Calculated properties

We ran DFT-PBEsol on Pb substituting for Bi in Sc4ZrNi2Bi (Fmmm) (1 in 4) and found that its electronic DOS in a window of about ±0.4 eV centered on the Fermi energy is 1.118 states/eV per atom.
We ran BEEF-vdW on SrMgPtGa2 (C2) and found that its electronic DOS in a window of about ±0.4 eV centered on the Fermi energy is 0.517 states/eV per atom.